Simulation summary

We ran GGA-PBEsol on AlCrGa2O6 (space group R3) and found that its bulk elastic modulus is 229 GPa. We ran PET-OMat-S (machine-learned potential) on Ir4CuNi3 (space group Fmm2) and found that its bulk elastic modulus is 249 GPa. We ran PET-OMAD-S+D3(BJ) (machine-learned potential) on ScSb5Se6Te3 (space group Cm) and found that its bulk elastic modulus is 47 GPa. When Pd6La2P (space group R-3m) is calculated with GGA-PBEsol, the bulk elastic modulus is 136 GPa. When La2SrBaN2Se2 (space group Pc) is calculated with PET-OMat-S (machine-learned potential), the bulk elastic modulus is 40 GPa. When Zn8HgCdSe6Te4 (space group C2) is calculated with SevenNet-0 (machine-learned potential), the bulk elastic modulus is 48 GPa. When InLaCa2S4 (space group P2/m) is calculated with GGA-PBEsol, the bulk elastic modulus is 52 GPa. We ran r²SCAN on Ag6RbCsTe2S2 (space group Cm) and found that its bulk elastic modulus is 13 GPa. When PbIrNb (space group F-43m) is calculated with r²SCAN, the bulk elastic modulus is 172 GPa. When Au4In5Sn3 (space group I-42m) is calculated with MACE-MPA-0 (machine-learned potential), the bulk elastic modulus is 59 GPa. We ran PET-OMat-S (machine-learned potential) on Sc2PN (space group P4/mmm) and found that its bulk elastic modulus is 128 GPa. When NbBiBa2O6 (space group C2/m) is calculated with MACE-MPA-0 (machine-learned potential), the bulk elastic modulus is 126 GPa. We ran MACE-MPA-0 (machine-learned potential) on Ru3Ni5 (space group Amm2) and found that its bulk elastic modulus is 236 GPa. When Ni5Pd (space group P-6m2) is calculated with GGA-PBEsol, the bulk elastic modulus is 219 GPa. We ran PET-OMAD-S (machine-learned potential) on Al2W3NbTa2 (space group C2) and found that its bulk elastic modulus is 201 GPa. We ran SevenNet-0 (machine-learned potential) on Ba8Zn3HgAs2P6 (space group P1) and found that its bulk elastic modulus is 31 GPa.